DFT results

HSE06 + spin-orbit coupling predicts that n-type carriers in ordered Bi2Se2.5S0.5 (space group C2/m, No. 12) has a Seebeck coefficient at 900 K (doping 1e+18 per cm³) of -106 μV/K, a Seebeck coefficient at 900 K (doping 1e+19 per cm³) of -112 μV/K and a Seebeck coefficient at 900 K (doping 1e+20 per cm³) of -132 μV/K.
HSE06 + spin-orbit coupling gives holes in wurtzite CdO (space group P63mc) a Seebeck coefficient at 900 K (doping 1e+18 per cm³) of 718 μV/K, a Seebeck coefficient at 900 K (doping 1e+19 per cm³) of 574 μV/K, a Seebeck coefficient at 900 K (doping 1e+20 per cm³) of 378 μV/K and a Seebeck coefficient at 900 K (doping 1e+21 per cm³) of 195 μV/K.
r2SCAN + spin-orbit coupling gives mobile holes (h⁺) in cubic perovskite AgF3Zn a Seebeck coefficient at 900 K (doping 1e+18 per cm³) of 835 μV/K, a Seebeck coefficient at 900 K (doping 1e+19 per cm³) of 636 μV/K, a Seebeck coefficient at 900 K (doping 1e+20 per cm³) of 438 μV/K and a Seebeck coefficient at 900 K (doping 1e+21 per cm³) of 243 μV/K.
r2SCAN + spin-orbit coupling predicts that holes in Ga2AlTe3 (space group C2/m) has a Seebeck coefficient at 900 K (doping 1e+18 per cm³) of 633 μV/K, a Seebeck coefficient at 900 K (doping 1e+19 per cm³) of 435 μV/K, a Seebeck coefficient at 900 K (doping 1e+20 per cm³) of 242 μV/K and a Seebeck coefficient at 900 K (doping 1e+21 per cm³) of 86 μV/K.